Computed values

* TiRhIrGa [F4̄3m]: r2SCAN 4s-projected electron count per Ga site in the occupied bands 1.2, occupied Ga 4s band center relative to the Fermi level -8.24 eV, 4p-projected electron count per Ga site in the occupied bands 2.4, occupied Ga 4p band center relative to the Fermi level -4.64 eV
* Ac3MnGa2O9 [C2/m]: r2SCAN+U shifted to the HSE06 gap calculated energy difference ΔE (absorption onset minus band gap) 0.49 eV, photon energy at which the direct absorption coefficient reaches 10 μm⁻¹ 4.75 eV, direct absorption coefficient at 589 nm 0.00 per μm, ideal PCE at 0.5 μm absorber thickness (direct transitions only) 7.9 %
* ScHfRuIr [F4̄3m]: r2SCAN 3d-projected electron count per Sc site in the occupied bands 1.8, occupied Sc 3d band center relative to the Fermi level -3.05 eV, 5d-projected electron count per Hf site in the occupied bands 2.9, occupied Hf 5d band center relative to the Fermi level -3.34 eV, 4d-projected electron count per Ru site in the occupied bands 7.5, occupied Ru 4d band center relative to the Fermi level -2.73 eV
* LiSrSbS₃ [P2₁/c], 121Sb Mössbauer resonance: r2SCAN antimony isomer shift referenced to InSb -3.89 mm/s, signed quadrupole coupling constant (QCC) of Sb 10.43 mm/s, V_zz(Sb) -23.8 ×10²¹ V/m², asymmetry parameter of the electric field gradient at Sb 0.34
* BPN3H9 [P21/c]: r2SCAN+rVV10 1s-projected electron count per H site in the occupied bands 0.6, mean energy of the filled hydrogen 1s states measured from the valence band edge -4.74 eV
* RbClF₄ [C2/c]: r2SCAN first-neighbor distance r(Cl–F) 1.81 Å, first-neighbor distance r(Rb–F) 2.91 Å
* SrYPt₂Zn₂ [P3̄m1]: r2SCAN 4d-projected electron count per Y site in the occupied bands 2.3, occupied Y 4d band center relative to the Fermi level -2.95 eV, 5d-projected electron count per Pt site in the occupied bands 9.3, occupied Pt 5d band center relative to the Fermi level -3.19 eV, 3d-projected electron count per Zn site in the occupied bands 10, occupied Zn 3d band center relative to the Fermi level -7.43 eV
* ordered Hf₀.₅Zr₀.₅Mn₂ [R3m]: r2SCAN total DOS at the Fermi energy calculated with SOC 0.75 per eV per atom, spin-orbit-corrected cohesive energy E_coh 4.23 eV atom⁻¹
* Y₂Pd₄SnGe₃ [P4̄m2]: r2SCAN B_0 118 GPa
* CuSbBO5 [C2/c]: r2SCAN b-axis electron effective mass 12 m_e, electron m* (∥ a) 13 m_e, electron effective mass perpendicular to the ab plane 22 m_e
* AuSnSe [Pnma]: r2SCAN+rVV10 unscreened plasma frequency 3.50 eV, √⟨v_F²⟩ 6.36 ×10⁵ m/s, resistivity–mean free path product (ρλ) 28.7 ×10⁻¹⁶ Ω m², ħω_p,min 2.36 eV, largest principal plasma frequency 4.36 eV, electrical resistivity times electron mean free path (ρ·λ) for transport along the best axis 19.5 ×10⁻¹⁶ Ω m²
* La₃Y₂Sn₃ [P6₃/mcm]: r2SCAN average lanthanum spin moment with its induced spin polarisation included 0.62 μB, average yttrium spin moment with its induced spin polarisation included 0.38 μB